Calculated properties

| formula | space group | case | experimental value | method | remark | ionization potential [eV] |
|---|---|---|---|---|---|---|
| TlGaS$_{2}$ (thallium gallium disulfide) | P3m1 | atomically thin sheet, 2 layers | - | LDA | doubtful | 6.73 |
| SnSb$_{2}$S$_{2}$Te$_{2}$ | R3m | atomically thin sheet, 1 layer | - | rev-vdW-DF2 | doubtful | 5.35 |
| InCdScO$_{4}$(11$\bar{2}$0) surface | R3m | 3.5 Å film | - | GGA-PBE | - | 6.00 |
| InAlO$_{3}$(11$\bar{2}$0) surface | R3c | 7.7 Å film | - | GGA-PBEsol | - | 6.63 |
| WS$_{2}$ (tungsten disulfide) | - | neutral sulfur vacancy (VS) in a sheet, 36-atom cell | - | GGA-PBEsol | - | 5.77 |
| GeSiO4 | Cmmm | (010) surface, 12.2 Å film | - | GGA-PBEsol | - | 7.81 |
| chalcostibite CuSbS2 | Pnma | (010) surface, 9.6 Å film | CuSbS2 (Pnma): ionisation energy 4.98 eV (surface cleaned in vacuo, no thermal treatment, Sb- and S-rich surface, XPS) | HSE | - | 5.73 |
| ZrHfSr$_{2}$O$_{6}$(100) surface | I4/m | 11.5 Å film | - | GGA-PBEsol | - | 6.05 |